{"formula": "HfSiO4", "sg": "I41/amd", "case": "B on Si's site, charge +1, spin 1, about C2v symmetry, nucleus: Hf with 8 O at 2.11 to 2.28 Å, 3.99 Å from the atom with the most spin", "xc": "DFT-HSE06", "remark": "a lower, rearranged state exists", "local spin population from Voronoi analysis [electrons]": 0.002, "integrated d spin density inside the atomic PAW sphere [electrons]": 0.002}
{"formula": "Cu2O(100) surface bearing 5.6 bridging OH groups per nm², representing the native oxide of copper", "case": "HfCl4 adsorbed on a full inhibitor layer of butylphosphonic acid (bound by BuPO3H2 + OH* → PC4H10O3* + H2O; 5.6 per nm²), less one molecule per cell,, 1.43 nm² cell", "xc": "r2SCAN+rVV10", "remark": "not checked against measurements; the adsorbed precursor has a lower state, perhaps behind a barrier; the reference layer relaxed to a lower form", "molecular E_ads, negative for exothermic adsorption [eV]": -0.50}
{"formula": "β-Si3N4 (0001) facet functionalized with NH2 at 6.0/nm² and NH at 6.0/nm²", "case": "surface N atom (bonded to 2 H and N; 0.6 Å below the adsorbate-free surface's top heavy atom) beside reacted XeF2 (split into Xe (with no bond to the surface), F (with no bond to the surface) and F (on Si)), coverage 0.67 per nm²", "xc": "HSE06 ΔSCF on r2SCAN+rVV10 geometries", "remark": "its lab check passed, but had no case like this; other products may be lower", "nitrogen 1s ionisation energy referred to the adsorbate-free surface's vacuum level after calibration against a single measured line [eV]": 404.49, "ΔBE(N 1s) vs. the substrate peak [eV]": 4.06}
{"formula": "monoclinic HfO2(-111) ALD starting surface with 2.3 terminal hydroxyls and 2.3 bridging hydroxyls (OH) per nm²", "case": "reaction (O)2Hf(NEtMe)2* + H2O → (O)2Hf(NEtMe)(OH)* + HNEtMe (co-reactant's ligand exchange; following O-H* + Hf(NEtMe)4 → O-Hf(NEtMe)3* + HNEtMe and then O-H* + O-Hf(NEtMe)3* → (O)2Hf(NEtMe)2* + HNEtMe; the grafted Hf is bonded to three O of the surface), 1.31 nm² cell", "xc": "rev-vdW-DF2//r2SCAN+rVV10", "remark": "not checked against measurements", "reactant adsorption energy (negative if bound) [eV]": -1.19, "reaction energy with both reactants and products at infinite separation [eV]": -0.01, "ΔE_rxn from the separated reactants to the separated products, at the most favourable site found [eV]": -0.70, "energy of reaction from isolated reactants to adsorbed products, before any product desorbs [eV]": -1.17, "energy required to desorb the gaseous product [eV]": 1.16}
{"formula": "perovskite CaTiO3:Ta,N (1 Ta_Ti + 1 N_O per 8 f.u.)", "case": "lowest arrangement found, stress-free, space group P1, pseudocubic axes a ≤ b ≤ c", "xc": "DFT (LDA)", "remark": "not checked against measurements; functionals disagree on how polar it is; includes local shifts around the defects", "average a-axis polar displacement of titanium atoms [Å]": 0.018, "mean Ti polar displacement along the b axis [Å]": 0.010, "site-averaged Ti polar displacement δ_c [Å]": 0.010}
{"formula": "gaseous RuI", "xc": "ωB97M-V//PBE0-D3(BJ)", "remark": "spin-orbit coupling is treated only roughly", "E_BS(M_S = 1/2) − E(S = 3/2) [kJ/mol]": 65.9}
{"formula": "scandium–zinc neutral-atom pair in isolation", "case": "lowest electronic state found, relative to the separate atoms", "xc": "scalar-relativistic r2SCAN", "remark": "not checked against measurements", "potential energy of interaction with the atoms 0.2 Å apart [eV]": 11546.7, "potential energy of interaction with the atoms 0.25 Å apart [eV]": 7027.6, "potential energy of interaction with the atoms 0.3 Å apart [eV]": 4526.1, "potential energy of interaction with the atoms 0.35 Å apart [eV]": 3078.6, "potential energy of interaction with the atoms 0.4 Å apart [eV]": 2193.3, "potential energy of interaction with the atoms 0.45 Å apart [eV]": 1596.2}
{"formula": "amorphous In-Ga-Zn oxide (In:Ga:Zn = 1:3:2)", "case": "Ga atom (bonded to 4 O; 3.45 Å from the defect) at interstitial H (charge -1; as a hydroxyl; nearest metals Ga at 2.4 Å, Ga at 2.5 Å, Ga at 2.5 Å, Ga at 2.7 Å and In at 3.3 Å)", "xc": "HSE06 on r2SCAN geometries", "remark": "such values missed their lab check; a learned potential made the glass; it may ionize in a larger cell; metals trap two of the electrons, and in HSE06 such forms are almost never as stable as charge +1", "⁷¹Ga NMR quadrupolar coupling parameter C_Q [MHz]": 18.3}
{"formula": "HfCp2Cl2 adsorbed on bare monoclinic WO3(001)", "case": "coverage 0.92 per nm², intact", "xc": "HSE06-D3//r2SCAN+rVV10", "remark": "not checked against measurements; at best metastable, as a reacted form is lower in r2SCAN+rVV10", "binding energy to the surface (negative if bound) [eV]": -1.33}
{"formula": "normal spinel magnesium aluminium oxide", "case": "Cr(Mg)", "xc": "DFT-r2SCAN", "Cr site-projected magnetic moment inside the PAW augmentation sphere, defect charge +3 [μ_B]": 0.97, "Cr site-projected magnetic moment inside the PAW augmentation sphere, defect charge +2 [μ_B]": 1.80, "Cr site-projected magnetic moment inside the PAW augmentation sphere, defect charge +1 [μ_B]": 2.58, "Cr site-projected magnetic moment inside the PAW augmentation sphere, defect charge 0 [μ_B]": 3.30, "Cr site-projected magnetic moment inside the PAW augmentation sphere, defect charge -1 [μ_B]": 3.75}
{"formula": "Ru(0001), with a quarter layer of O in hcp hollows (2×2)", "case": "O atom (bonded to 3 Ru of the surface) of reacted N2O (split into N2 (on Ru) and O (on Ru)), coverage 0.99 per nm²", "xc": "PBEsol ΔSCF on r2SCAN+rVV10 geometries", "remark": "other products may be lower", "O 1s BE (vs. E_F, one-point calibration to experiment) [eV]": 530.29}
{"formula": "an isolated pair of neutral Xe and Lu atoms", "case": "lowest electronic state found, positive if the Lu end is positive", "xc": "scalar-relativistic r2SCAN", "dipole moment function μ(R) at R = 2.6 Å [D]": -2.95, "dipole moment function μ(R) at R = 2.8 Å [D]": -2.66, "dipole moment function μ(R) at R = 3 Å [D]": -2.27, "dipole moment function μ(R) at R = 3.25 Å [D]": -1.74, "dipole moment function μ(R) at R = 3.5 Å [D]": -1.26, "dipole moment function μ(R) at R = 3.75 Å [D]": -0.85}
{"formula": "3C-carborundum", "sg": "F-43m", "case": "O(C)–V(Si) pair, 3C polytype, charge +1, spin 3/2, about C3v symmetry, nucleus: C with 3 Si at 1.84 to 1.85 Å, with the most spin, mean of 3 alike", "xc": "r2SCAN on HSE06 geometries", "remark": "a state with opposed spins is lower; not HSE06's ground state; in a test radical the isotropic part was over 25% off the all-electron value", "carbon-13 contact hyperfine coupling [MHz]": 52.4, "¹³C anisotropic hyperfine parameter b (A∥ = a + 2b) [MHz]": 21.8}
{"formula": "gaseous Al(iPr)2", "case": "name: diisopropylaluminium", "xc": "ωB97M-V//ωB97X-D3(BJ)", "remark": "not checked against measurements", "vertical IP [eV]": 6.55, "E(neutral) − E(anion) with both at the neutral equilibrium geometry [eV]": 0.77, "EA_adiab [eV]": 1.12, "VDE (anion) [eV]": 1.35}
{"formula": "selenium–lanthanum neutral-atom pair in isolation", "case": "lowest electronic state found, spin-unrestricted", "xc": "scalar-relativistic r2SCAN", "net number of unpaired spins at a separation of 0.3 Å": 1, "net number of unpaired spins at a separation of 0.35 Å": 1, "net number of unpaired spins at a separation of 0.4 Å": 1, "net number of unpaired spins at a separation of 0.45 Å": 1, "net number of unpaired spins at a separation of 0.5 Å": 1, "net number of unpaired spins at a separation of 0.6 Å": 5}
{"formula": "second transition state in the aqueous cleavage of the B-O bond of B(OH)2-OSi(OH)3 (a cluster model of borosilicate glass) by H3PO4 with H3O⁺", "case": "3 further explicit waters, etchant at 1 mol/L, its parts already together, associative path; at this point: H transfer", "xc": "B3LYP-D4/C-PCM", "d(B–O) for the bond to the leaving group [Å]": 1.526, "imaginary frequency (absolute value) [cm^-1]": 658}